Within HSE06, InGa₃BP₅ (space group R3m) (biaxial ε_∥ = -2.25%, (112̄0) plane) (remark: doubtful: the cell may not be fully relaxed) is found to have a lattice constant a of 3.750 Å, a density of 4.269 g/cm³, a mean distance to the nearest neighbour of 2.230 Å and a strain normal to the (11-20) plane of 1.965 %.

Within PBEsol, WRu₂Ni₃Al₄ (space group P4mm) is found to have a density of states within about 0.2 eV of the Fermi level of 0.610 states/eV per atom.

Within PBEsol, CrPtPdNi (space group P2/m) (biaxial ε_∥ = -0.8%, (010) plane) is found to have a net magnetic moment of 0.00 μB per atom.

Within PET-OMat-S (machine-learned potential), Ag2Au (space group P-3m1) is found to have a formation energy of -0.04 eV per atom.

K₂LiAgPbO₄ (space group Cm) was studied in PBEsol, where its volume equals 15.4 Å³ per atom.

Within r2SCAN, Pd₆In₂BiSb (space group P6̄m2) is found to have a density of 10.26 g/cm³, a mean distance to the nearest neighbour of 2.687 Å, a lattice constant a of 4.483 Å, a lattice constant c of 11.16 Å and a mean distance from the Pd site to its 11 nearest neighbours of 2.885 Å.

CsNbI₅Cl (space group P1) (lattice fixed to that of RbNbI₅Cl) was studied in PBEsol, where its computed smallest direct gap equals 0.724 eV.

Within r2SCAN, Pd₂CuAl (space group P4/mmm) (lattice fixed to that of Pd₂CuIn) is found to have a mean distance to the nearest neighbour of 2.746 Å and a mean distance from the Al site to its 12 nearest neighbours of 2.788 Å.

Within PBEsol, Hf₄WN₄ (space group I4/m) (biaxial ε_∥ = +2.4%, (100) plane) is found to have a volume of 12.4 Å³ per atom.

Sc₃IrO₆ (space group R3̄) (biaxial ε_∥ = -1%, (0001) plane) was studied in r2SCAN, where its energy relative to the unstrained cell equals 1.772 meV/atom and its mean in-plane stress, positive in tension equals -2.199 GPa.

Within r2SCAN, NiIr₂Ge₂ (space group P4/mbm) (pressurized to 5 GPa) is found to have a density of states within about 0.2 eV of the Fermi level of 0.499 states/eV per atom.

CrPd₂Ag (space group P4/mmm) (pressurized to 16 GPa) was studied in TASK, where its density of states within about 0.2 eV of the Fermi level equals 0.590 states/eV per atom, its mean Fermi velocity equals 4.610 10⁵ m/s, its spin polarisation near the Fermi level equals 58.31 % and its largest spin moment on one atom equals 3.803 μB.